compound & symmetry & method & result \\
\hline
orthorhombic YPdGa$_{4}$ & Cmcm, #63 & r2SCAN & Y 4d electron count per atom (filled states) 2.2; mean energy of the filled yttrium 4d states measured from the Fermi level -2.80 eV; Pd 4d electron count per atom (filled states) 9.2; mean energy of the filled palladium 4d states measured from the Fermi level -4.19 eV; Ga 4s electron count per atom (filled states) 1.1; mean energy of the filled gallium 4s states measured from the Fermi level -6.59 eV \\
orthorhombic KMoO$_{2}$(PO$_{4}$) & Fddd, #70 & r2SCAN & O 2p electron count per atom (filled states) 4.9; barycentre of the filled part of the O 2p band referenced to the valence band edge E$_{v}$ -2.52 eV \\
Ti4Ni2Pt3 & C2/m & r2SCAN & Ti 3d electron count per atom (filled states) 2.9; mean energy of the filled titanium 3d states measured from the Fermi level -2.24 eV; Ni 3d electron count per atom (filled states) 8.8; mean energy of the filled nickel 3d states measured from the Fermi level -2.03 eV; Pt 5d electron count per atom (filled states) 8.9; mean energy of the filled platinum 5d states measured from the Fermi level -4.21 eV \\
orthorhombic SiOF$_{2}$ & Pnna, #52 & r²SCAN+rVV10 & Si 3p electron count per atom (filled states) 0.8; barycentre of the filled part of the Si 3p band referenced to the valence band edge E$_{v}$ -3.99 eV; O 2p electron count per atom (filled states) 5.2; barycentre of the filled part of the O 2p band referenced to the valence band edge E$_{v}$ -2.25 eV; F 2p electron count per atom (filled states) 5.6; barycentre of the filled part of the F 2p band referenced to the valence band edge E$_{v}$ -2.86 eV \\
In2NpSbO8 & Cmmm & r2SCAN & In 5s electron count per atom (filled states) 0.5; barycentre of the filled part of the In 5s band referenced to the valence band edge E$_{v}$ -6.15 eV; In 5p electron count per atom (filled states) 0.7; barycentre of the filled part of the In 5p band referenced to the valence band edge E$_{v}$ -4.38 eV; Np 6d electron count per atom (filled states) 1.4; barycentre of the filled part of the Np 6d band referenced to the valence band edge E$_{v}$ -4.46 eV \\
monoclinic C$_{11}$H$_{8}$Br$_{2}$N$_{4}$ & Cc, #9 & r²SCAN+rVV10 & Br 4p electron count per atom (filled states) 5.0; barycentre of the filled part of the Br 4p band referenced to the valence band edge E$_{v}$ -3.01 eV \\
monoclinic ScHf$_{3}$Si$_{4}$ & Pm, #6 & r2SCAN & Sc 3d electron count per atom (filled states) 2.1; mean energy of the filled scandium 3d states measured from the Fermi level -2.01 eV; Hf 5d electron count per atom (filled states) 3.3; mean energy of the filled hafnium 5d states measured from the Fermi level -2.50 eV; Si 3p electron count per atom (filled states) 2.9; mean energy of the filled silicon 3p states measured from the Fermi level -3.83 eV \\
trigonal Au$_{2}$Zn$_{7}$ & P-3m1, #164 & r2SCAN & Au 5d electron count per atom (filled states) 9.8; mean energy of the filled gold 5d states measured from the Fermi level -5.73 eV; Zn 3d electron count per atom (filled states) 10; mean energy of the filled zinc 3d states measured from the Fermi level -8.29 eV \\
orthorhombic LiZn(CO$_{3}$)(OH) & Pmn2$_{1}$, #31 & r2SCAN & Zn 3d electron count per atom (filled states) 9.9; barycentre of the filled part of the Zn 3d band referenced to the valence band edge E$_{v}$ -4.05 eV; H 1s electron count per atom (filled states) 0.3; barycentre of the filled part of the H 1s band referenced to the valence band edge E$_{v}$ -6.23 eV; C 2p electron count per atom (filled states) 1.4; barycentre of the filled part of the C 2p band referenced to the valence band edge E$_{v}$ -6.02 eV \\
BaNiIrP2 & I-4m2 & r2SCAN & Ba 5p electron count per atom (filled states) 6.0; mean energy of the filled barium 5p states measured from the Fermi level -14.04 eV; Ni 3d electron count per atom (filled states) 8.9; mean energy of the filled nickel 3d states measured from the Fermi level -2.52 eV; Ir 5d electron count per atom (filled states) 8.0; mean energy of the filled iridium 5d states measured from the Fermi level -4.14 eV \\
trigonal Rb$_{2}$Pb$_{2}$BiSb & P3m1, #156 & r²SCAN+rVV10 & Sb 5p electron count per atom (filled states) 3.7; barycentre of the filled part of the Sb 5p band referenced to the valence band edge E$_{v}$ -2.01 eV \\
tetragonal Ru$_{5}$Al$_{4}$Ge & P4/mmm, #123 & r2SCAN & Ge 4p electron count per atom (filled states) 2.5; mean energy of the filled germanium 4p states measured from the Fermi level -4.64 eV \\
tetragonal BaNd$_{2}$PtO$_{5}$ & P4/mbm, #127 & r2SCAN & Ba 5p electron count per atom (filled states) 5.9; barycentre of the filled part of the Ba 5p band referenced to the valence band edge E$_{v}$ -12.12 eV; Nd 5d electron count per atom (filled states) 1.3; barycentre of the filled part of the Nd 5d band referenced to the valence band edge E$_{v}$ -3.35 eV; Pt 5d electron count per atom (filled states) 8.3; barycentre of the filled part of the Pt 5d band referenced to the valence band edge E$_{v}$ -2.54 eV \\
rhombohedral Cs$_{3}$K$_{3}$GeI$_{8}$ & R-3m, #166 & r²SCAN+rVV10 & Ge 4p electron count per atom (filled states) 1.8; I 5p electron count per atom (filled states) 5.6; barycentre of the filled part of the I 5p band referenced to the valence band edge E$_{v}$ -1.09 eV \\
orthorhombic TiW & Pmmn, #59 & r2SCAN & Ti 3d electron count per atom (filled states) 2.9; mean energy of the filled titanium 3d states measured from the Fermi level -1.29 eV; W 5d electron count per atom (filled states) 5.1; mean energy of the filled tungsten 5d states measured from the Fermi level -2.16 eV \\
monoclinic Ba$_{2}$SrBiO$_{6}$ & P2$_{1}$/c, #14 & r2SCAN & Ba 5p electron count per atom (filled states) 5.9; mean energy of the filled barium 5p states measured from the Fermi level -10.41 eV; Bi 6s electron count per atom (filled states) 0.9; mean energy of the filled bismuth 6s states measured from the Fermi level -7.80 eV; Bi 6p electron count per atom (filled states) 1.1; mean energy of the filled bismuth 6p states measured from the Fermi level -3.20 eV \\
YbB2O4Cl & P-1 & r2SCAN & O 2p electron count per atom (filled states) 4.9; barycentre of the filled part of the O 2p band referenced to the valence band edge E$_{v}$ -3.78 eV; Cl 3p electron count per atom (filled states) 5.4; barycentre of the filled part of the Cl 3p band referenced to the valence band edge E$_{v}$ -1.36 eV \\
tetragonal V$_{5}$Cr$_{4}$Co & P4/mmm, #123 & r2SCAN & V 3d electron count per atom (filled states) 3.9; mean energy of the filled vanadium 3d states measured from the Fermi level -1.74 eV; Cr 3d electron count per atom (filled states) 5.2; mean energy of the filled chromium 3d states measured from the Fermi level -1.68 eV; Co 3d electron count per atom (filled states) 7.8; mean energy of the filled cobalt 3d states measured from the Fermi level -2.50 eV \\
triclinic ZnInGaTeS$_{3}$ & P1, #1 & r²SCAN+rVV10 & S 3p electron count per atom (filled states) 4.8; barycentre of the filled part of the S 3p band referenced to the valence band edge E$_{v}$ -2.68 eV \\
orthorhombic La$_{2}$SnO$_{2}$S$_{3}$ & Pnma, #62 & r2SCAN & Sn 5p electron count per atom (filled states) 1.7; barycentre of the filled part of the Sn 5p band referenced to the valence band edge E$_{v}$ -4.68 eV; O 2p electron count per atom (filled states) 4.7; barycentre of the filled part of the O 2p band referenced to the valence band edge E$_{v}$ -1.83 eV; S 3p electron count per atom (filled states) 4.6; barycentre of the filled part of the S 3p band referenced to the valence band edge E$_{v}$ -1.82 eV \\
triclinic CaAu$_{6}$Al$_{3}$ & P1, #1 & r2SCAN & Au 5d electron count per atom (filled states) 9.7; mean energy of the filled gold 5d states measured from the Fermi level -5.10 eV; Al 3p electron count per atom (filled states) 2.4; mean energy of the filled aluminum 3p states measured from the Fermi level -3.92 eV \\
monoclinic K$_{3}$CuZn$_{2}$F$_{9}$ & C2/m, #12 & r²SCAN+U & F 2p electron count per atom (filled states) 5.8; barycentre of the filled part of the F 2p band referenced to the valence band edge E$_{v}$ -3.15 eV \\
tetragonal Hf$_{2}$TiIn & P4/mmm, #123 & r2SCAN & In 5p electron count per atom (filled states) 2.5; mean energy of the filled indium 5p states measured from the Fermi level -2.79 eV \\
tetragonal Rb$_{4}$AgPu$_{3}$O$_{12}$ & I4/m, #87 & r²SCAN+U & Pu 5f electron count per atom (filled states) 4.8; barycentre of the filled part of the Pu 5f band referenced to the valence band edge E$_{v}$ -2.07 eV; O 2p electron count per atom (filled states) 4.6; barycentre of the filled part of the O 2p band referenced to the valence band edge E$_{v}$ -2.48 eV \\
DyNi9In2 & P4/mbm & r2SCAN & In 5p electron count per atom (filled states) 2.5; mean energy of the filled indium 5p states measured from the Fermi level -4.00 eV \\
Sr2LaTa3O11 & Immm & r2SCAN & O 2p electron count per atom (filled states) 5.0; barycentre of the filled part of the O 2p band referenced to the valence band edge E$_{v}$ -2.15 eV \\
rhombohedral SrSeF$_{6}$ & R-3m, #166 & r2SCAN & Se 4p electron count per atom (filled states) 1.6; barycentre of the filled part of the Se 4p band referenced to the valence band edge E$_{v}$ -6.72 eV; F 2p electron count per atom (filled states) 5.5; barycentre of the filled part of the F 2p band referenced to the valence band edge E$_{v}$ -3.70 eV \\
monoclinic MnAsO$_{4}$ (manganese(III) arsenate) & P2$_{1}$/c, #14 & r²SCAN+U & Mn 3d electron count per atom (filled states) 4.9; barycentre of the filled part of the Mn 3d band referenced to the valence band edge E$_{v}$ -3.61 eV; As 4s electron count per atom (filled states) 0.5; barycentre of the filled part of the As 4s band referenced to the valence band edge E$_{v}$ -9.38 eV; As 4p electron count per atom (filled states) 1.1; barycentre of the filled part of the As 4p band referenced to the valence band edge E$_{v}$ -5.51 eV \\
A15 V$_{3}$Al & - & r2SCAN & V 3d electron count per atom (filled states) 4.0; mean energy of the filled vanadium 3d states measured from the Fermi level -1.46 eV; Al 3p electron count per atom (filled states) 2.6; mean energy of the filled aluminum 3p states measured from the Fermi level -2.64 eV \\
triclinic C$_{18}$H$_{30}$Cl$_{2}$O$_{2}$P$_{2}$PtS$_{2}$ & P-1, #2 & r²SCAN+rVV10 & Cl 3p electron count per atom (filled states) 5.4; barycentre of the filled part of the Cl 3p band referenced to the valence band edge E$_{v}$ -2.67 eV \\
triclinic BaCuCo$_{2}$Cl$_{8}$ & P-1, #2 & r²SCAN+U+rVV10 & Ba 5p electron count per atom (filled states) 6.0; barycentre of the filled part of the Ba 5p band referenced to the valence band edge E$_{v}$ -12.11 eV; Cu 3d electron count per atom (filled states) 9.4; barycentre of the filled part of the Cu 3d band referenced to the valence band edge E$_{v}$ -2.28 eV; Co 3d electron count per atom (filled states) 7.2; barycentre of the filled part of the Co 3d band referenced to the valence band edge E$_{v}$ -3.35 eV \\
AgScSnS3 & Pnma & r2SCAN & Ag 4d electron count per atom (filled states) 9.8; barycentre of the filled part of the Ag 4d band referenced to the valence band edge E$_{v}$ -3.76 eV; Sc 3d electron count per atom (filled states) 1.6; Sn 5s electron count per atom (filled states) 1.7; barycentre of the filled part of the Sn 5s band referenced to the valence band edge E$_{v}$ -5.98 eV; Sn 5p electron count per atom (filled states) 2.0 \\